Calculated properties

1. Ti5In2N3 (R-3m, #166): PET-OMat-S (machine-learned potential) c44 96.18 GPa, Poisson's ratio (Hill) 0.243, speed of sound (longitudinal, polycrystalline) 6.507 km s⁻¹, shear sound speed (polycrystalline) 3.793 km s⁻¹, θD from the mean sound velocity 525.4 K
2. Y3SnN (Pm-3m, #221): DFT-PBEsol (remark: doubtful) ΔEf -1.2 eV per atom
3. SbGaSeTe2 (R3m, #160): DFT (LDA) ΔEf -0.2 eV per atom
4. SrMgAg2In2 (P-3m1, #164), biaxially strained by +1% in the (0001) plane: BLYP computed Eg 0.0 eV
5. TiNiCu2 (P2_1/m, #11), biaxially strained by -0.5% in the (001) plane: PET-OMAD-S (machine-learned potential) strain energy 0.527 meV per atom, mean in-plane normal stress in the tension-positive convention -1.395 GPa
6. BaYCu2Ga2 (P-3m1, #164), [1-100] axis strained by +2.4%, remaining dimensions unchanged: DFT-r2SCAN electronic density of states near the Fermi level (within about 0.2 eV) 0.611 states/eV per atom, strain energy 3.920 meV per atom, axial stress under uniaxial loading (tensile positive) 2.349 GPa
7. Ba2AlSnAs (P2_1/m, #11): DFT-PBEsol computed Eg 0.0 eV
8. Hf3Nb3Ir2 (Pmm2, #25): DFT (LDA) electronic density of states near the Fermi level (within about 0.2 eV) 0.856 states/eV per atom
9. MoPtGa (Cmmm), -1% uniaxial strain along [100]: PET-OMat-S (machine-learned potential) strain energy 0.358 meV per atom, axial stress under uniaxial loading (tensile positive) -0.707 GPa
10. AgZn5 (P-62m, #189): DFT-HSE06 lowest zone-centre optic mode frequency (negative when imaginary) 97.86 1/cm
11. LuClAt2 (R3m, #160): r²SCAN+D3(BJ) atomic volume 35 Å3/atom
12. C10H6Cl2N2S2 (P-1), at 4 GPa: rVV10 (remark: without LO-TO splitting) ω_max(Γ) 3193 1/cm
13. Cu2GaAlS4 (C2, #5): MACE-MPA-0 (machine-learned potential) configurational energy (I-42m ordering taken as zero) -15.19 meV per atom
14. Sc2YS (R-3m, #166): r²SCAN+SOC computed Eg 0.0 eV
15. Zr4VMo5Ir2 (Amm2, #38), shear strain of +3.6% between the [100] and [001] directions: PBEsol+DMFT computed Eg 0.0 eV
16. ZrCoZn5 (P4/mmm), -0.8% biaxial strain in the (001) plane: DFT-r2SCAN electronic density of states near the Fermi level (within about 0.2 eV) 0.630 states/eV per atom, strain energy 0.856 meV per atom, mean in-plane normal stress in the tension-positive convention -0.508 GPa